MgCuP [#186] by RPA@r2SCAN -> energy relative to the F-43m structure -5.44 meV/atom
ZrPtGe [#186] by LDA+SOC (remark: doubtful: it includes the strain energy of another functional's geometry) -> energy relative to the F-43m structure 36.16 meV/atom
CuInSn [#131] by HSE12 (remark: doubtful: it includes the strain energy of another functional's geometry) -> energy relative to the F-43m structure 11.16 meV/atom